DFT results

| Crystal | Case | Method | Remark | A(⁹¹Zr) principal value (smallest in magnitude) [MHz] | ⁹¹Zr hyperfine interaction tensor eigenvalue of second-largest magnitude [MHz] | ⁹¹Zr hyperfine interaction tensor eigenvalue of greatest magnitude [MHz] |
|---|---|---|---|---|---|---|
| m-zirconium oxide | carbon interstitial, charge -1, spin 1/2, about C1 symmetry, nucleus: Zr with 7 O at 2.13 to 2.33 Å and 1 C at 2.19 Å, 2.19 Å from the atom with the most spin | DFT-HSE06 | this charge is never the stable one; the isotropic part is numerically unsure by about 3 MHz; the isotropic part lacks core polarization | -5.07 | -5.77 | -15.6 |